PBEsol on HSE06 geometries run on wurtzite GaN [P63mc], complex formed by a substitutional Cd impurity at the Ga site and a substitutional Mn impurity at the Ga site (CdGa–MnGa), -1 charge state, spin-2, near-Cs symmetry finished: integrated spin density summed over all Cd sites = 0.00 electrons, integrated spin density summed over all Ga sites = 0.15 electrons, integrated spin density summed over all Mn sites = 3.54 electrons, integrated spin density summed over all N sites = 0.30 electrons
r²SCAN on HSE06 geometries run on monoclinic HfO2 [P21/c], substitutional Cd impurity at the Hf site (CdHf), defect charge -1, electron spin 1/2, point symmetry ~C1 (remark: this charge is never the stable one) finished: integrated spin density summed over all Cd sites = 0.03 electrons, integrated spin density summed over all Hf sites = -0.03 electrons, integrated spin density summed over all O sites = 1.00 electrons